Computed values

CaZnSeTe (P3m1, No. 156) was studied in MACE-MPA-0 (machine-learned potential), where its softest optical mode frequency at q = 0 (negative if unstable) equals 40.80 1/cm.

Within optB88-vdW, ZrO2 (P42/nmc) (+2.4% biaxial strain in the (001) plane) is found to have a softest optical mode frequency at q = 0 (negative if unstable) of 18.57 1/cm.

Fe₂CoZn (P4/mmm, No. 123) was studied in DFT (PBE), where its softest optical mode frequency at q = 0 (negative if unstable) equals 162.6 1/cm.

1T-RhTe2 (P-3m1) was studied in DFT (PBEsol), where its softest optical mode frequency at q = 0 (negative if unstable) equals 117.6 1/cm.

LiAsSe₂ (R-3m, No. 166) was studied in PET-OMat-S (machine-learned potential), where its softest optical mode frequency at q = 0 (negative if unstable) equals -41.19 1/cm.

NaYAsBr (P4/mmm) (-3% biaxial strain in the (001) plane) was studied in CHGNet 0.3.0 (machine-learned potential), where its softest optical mode frequency at q = 0 (negative if unstable) equals 32.08 1/cm.

AlIn₂P₂As (I-4m2, No. 119) was studied in DFT (PBEsol), where its softest optical mode frequency at q = 0 (negative if unstable) equals 55.30 1/cm.

MgCd3Zn2S6 (P3m1) was studied in DFT (PBEsol), where its softest optical mode frequency at q = 0 (negative if unstable) equals 27.73 1/cm, its average high-frequency dielectric constant equals 5.828 and its mean long-wavelength refractive index equals 2.414.

Within EAM (force field), Fe₂CoPd (P2/m, No. 10) is found to have a softest optical mode frequency at q = 0 (negative if unstable) of 76.60 1/cm.

Ba2ZrSnO6 (P4/mmm) was studied in MACE-MPA-0 (machine-learned potential), where its softest optical mode frequency at q = 0 (negative if unstable) equals 79.57 1/cm.

Within DFT (PBEsol), tungstia (Pm-3m, No. 221) (-4.5% axial strain in the [001] direction) is found to have a softest optical mode frequency at q = 0 (negative if unstable) of -344.1 1/cm.

Within DFT (PBEsol), ordered Ga₀.₅Al₀.₅P₀.₅As₀.₅ (Pmm2, No. 25) (-2.4% axial strain in the [010] direction) is found to have a softest optical mode frequency at q = 0 (negative if unstable) of 92.69 1/cm.

KSb₂NbO₆ (P4mm, No. 99) was studied in PBE+D3(BJ), where its softest optical mode frequency at q = 0 (negative if unstable) equals -134.6 1/cm.

lanthanum oxyselenide (P-3m1, No. 164) (ε_biax = -1% in the (0001) plane) was studied in DFT (PBE), where its softest optical mode frequency at q = 0 (negative if unstable) equals 98.79 1/cm.

Al₂ScN₃ (P3m1, No. 156) was studied in DFT (r2SCAN), where its softest optical mode frequency at q = 0 (negative if unstable) equals 78.11 1/cm, its average high-frequency dielectric constant equals 5.047, its mean long-wavelength refractive index equals 2.247 and its linear birefringence (e-ray index minus o-ray index) equals -0.020.

RuNbN₂ (P4/mmm, No. 123) (12 GPa) was studied in DFT (PBE), where its softest optical mode frequency at q = 0 (negative if unstable) equals -256.6 1/cm.